Simulation summary

GW (G0W0@r²SCAN) predicts that substitutional Ir on the In site in delafossite copper indium oxide in R-3m (1 out of 7) has a calculated widest band gap in the vicinity of the Fermi level of 1.566 eV and a calculated energy separation between the highest filled and lowest empty states of 1.566 eV.

HSE06 gives a neutral P-on-As antisite in GaAl5P5As in P3m1 (48-atom cell) a calculated widest band gap in the vicinity of the Fermi level of 2.066 eV and a calculated energy separation between the highest filled and lowest empty states of 2.066 eV.